Calculated properties

At the r²SCAN level, a neutral native ruthenium interstitial (Ruᵢ) in YRuSi (space group No. 129) (24-atom supercell) shows a density of electronic states g(E) within roughly 0.4 eV on either side of the Fermi level of 0.573 states/eV per atom.

According to r²SCAN, Pd9AgSn2 (space group P4/mmm) has an a of 4.011 Å and a lattice parameter c of 11.82 Å.

According to HISS+SOC, Nb₅Cu (space group No. 10) has a density of electronic states g(E) within roughly 0.4 eV on either side of the Fermi level of 0.811 states/eV per atom.

According to HISS+SOC, the (101) Sr₅O₄ surface (space group No. 87) (t_film = 8.8 Å) has a workfunction of 2.80 eV.

At the r2SCAN+D3(BJ)+SOC level, a two-dimensional (2D) nanosheet of InBiS (space group No. 12) (N = 5 layers) (remark: doubtful) shows a hole effective mass (harmonic mean over directions) of 0.182 m₀.

At the PET-MAD-S 1.6 (machine-learned potential) level, MgAgSn (space group No. 216) shows a bulk modulus K of 61 GPa.

According to LDA, the (110) Pt₃Ni₇ surface (space group No. 25) (t_film = 8.4 Å) has a density of electronic states g(E) within roughly 0.2 eV on either side of the Fermi level of 1.817 states/eV per atom, a spin polarisation of the electronic states near the Fermi level of -64.15 % and a largest on-site spin moment of 0.776 μB.

At the HSE06 level, the (010) SnBiSe₃ surface (space group No. 11) (t_film = 4.0 Å) shows a CBM depth below vacuum of 4.53 eV.

At the HSE06 level, a neutral antimony vacancy (VSb) (site 4 of 4) in ordered Ga₀.₂₅Al₀.₇₅Sb (space group No. 9) (32-atom supercell) shows a calculated maximum gap around the Fermi energy of 0.259 eV and a calculated energy separation between the highest filled and lowest empty states of 0.000 eV.

At the PBEsol level, a neutral antimony vacancy (VSb) in a sheet of Sb₂Te₅ (35-atom supercell) shows a calculated maximum gap around the Fermi energy of 0.584 eV and a calculated energy separation between the highest filled and lowest empty states of 0.000 eV.

At the HSEsol level, the (100) ordered Ge₀.₇₅Si₀.₂₅ surface (space group No. 11) (d_slab = 13.7 Å, hydrogen termination) shows a calculated energy band gap of 1.26 eV.

According to r²SCAN, Nb substituting for Si in orthorhombic PtSi (space group Pnma) (1 in 16) has an a of 5.796 Å, a b lattice parameter of 3.596 Å, a lattice parameter c of 5.886 Å, a ⟨dNN⟩ (dopant site, 8-fold coordination) of 2.782 Å and a change in average atomic volume of 1.736 %.

At the PET-MAD-S 1.6 (machine-learned potential) level, the (001) PdAu₂In₆ surface (space group No. 71) (t_film = 6.9 Å) shows a surface energy of 0.72 J/m2.

According to r²SCAN, a neutral hafnium vacancy (VHf) (site 2 of 2) in Hf₃TaFe₄ (space group No. 123) (32-atom supercell) has a density of electronic states g(E) within roughly 0.4 eV on either side of the Fermi level of 0.650 states/eV per atom, a spin polarisation of the electronic states near the Fermi level of 6.36 %, a net spin magnetisation per cell of 9.212 μB and a largest on-site spin moment of 2.064 μB.

According to HISS, the (010) Ir₂NiCu₂Al₅ surface (space group No. 38) (t_film = 8.3 Å) has a calculated energy band gap of 0.00 eV.

At the r²SCAN level, Ga substituting for Pt in Sc4PtAu2Zn (space group R-3m) (1 in 4) shows a density of electronic states g(E) within roughly 0.4 eV on either side of the Fermi level of 0.661 states/eV per atom.